Calculated properties

| Crystal | Space group | Theory | Remark | Result |
|---|---|---|---|---|
| HfTi3N4 | Cmmm, no. 65 | PBEsol | doubtful: it includes the strain energy of another functional's geometry | E_f -1.93 eV atom⁻¹ |
| KLiTa2O6 | R3m, no. 160 | PBE | without LO-TO splitting | maximum zone-center phonon frequency (no LO-TO splitting) 903 cm⁻¹ |